Simulation summary

DFT (LDA) gives PbZn4Se5 (No. 44) a computed smallest valence-to-conduction band gap at the same k-point of 1.376 eV.
DFT (r2SCAN) predicts that LaZr2Ir2 (No. 139) has a computed electronic band gap of 0.0 eV.
hybrid DFT (HSE06) predicts that MgYAu4 (No. 216) has a ΔH_f of -0.5 eV/atom.
SevenNet-l3i5 (machine-learned potential) gives TaPd (No. 123) a Hill shear modulus of 45.22 GPa, a Hill-averaged Young's modulus of 126.4 GPa, a C11 of 248.4 GPa, a C12 of 170.4 GPa, a C13 of 185.3 GPa and a C33 of 283.6 GPa.